Task: estimate the HSE12s result for Cu5Al6 [Immm].
Answer: electronic DOS in a window of about ±0.4 eV centered on the Fermi energy 0.237 states/eV per atom

Task: estimate the r2SCAN result for HfPt6Ag [Cmmm] (P4/mmm order).
Answer: electronic DOS in a window of about ±0.4 eV centered on the Fermi energy 0.759 states/eV per atom